Computed values

| crystal | symmetry | system | method | remark | result |
|---|---|---|---|---|---|
| Li2HfF6 (lithium hexafluorohafnate) | P-31m | H_{i}^0, 27 atoms per supercell | WC | doubtful: the cell's symmetry or starting geometry may have kept it from a lower structure | largest local spin magnetic moment μ_spin 0.263 Bohr magnetons |
| IrAuSn4 | - | film, in (101) orientation,, ≈11-Å-thick layer, film plane {111} in the underlying cubic frame, outermost Sn exchanged for Ge | r²SCAN | - | workfunction 4.56 eV |
| Ag4GeSb3Te8 | R-3m | Br_{Te} (next to 3 Ag and 3 Sb), 1/16 substitution | r²SCAN+SOC | - | N(E) within ~0.4 eV of EF 0.257 states/eV per atom |
| rock-salt SnAs | Fm-3m | (110) surface, 16.2 Å film | WC | doubtful: it includes the strain energy of another functional's geometry | surface energy σ 0.64 J/m2 |
| In2Ga3As3Sb2 | Cm | (010) surface plane, film thickness 6.4 Å | HSE | - | calculated energy gap 0.80 eV |
| tetragonal palladium sulfide | - | Al_{Pd} (site 3 of 3), 1/16 substitution | HSE | doubtful: it includes the strain energy of another functional's geometry | substitution energy E_sub -0.52 eV |
| ZrMnZn4 | F-43m | - | PET-OMat-S (machine-learned potential) | - | bulk modulus K 81 GPa |
| W2ReO9 | Cmmm | Va_{O}^0 (site 4 of 4), 24-atom cell, chemical potentials of the pure elements | GGA-PBEsol | - | defect formation enthalpy ΔHf 4.36 eV |
| Hg5S3Se2 | C2 | (100) surface plane, film thickness 4.7 Å | GGA-PBEsol | - | calculated energy gap 2.03 eV |
| BaAuIn2Ge | I4mm | (100) surface plane, film thickness 4.7 Å | HSE | - | N(E) within ~0.2 eV of EF 0.427 states/eV per atom |
| Hf2ZrN | Pnna | - | r²SCAN | - | N(E) within ~0.4 eV of EF 0.570 states/eV per atom |
| Na5Cl4Br | C2/m | (010) surface plane, film thickness 6.0 Å | PBEsol+D3(BJ) | doubtful: it includes the strain energy of another functional's geometry | surface energy σ 0.52 J/m2 |